First-principles data

Crystal	Space group	Theory	Incompressibility [GPa]	measured
rock-salt InSb	Fm-3m	MS2	57	InSb (zincblende, F-43m): bulk modulus = 47 GPa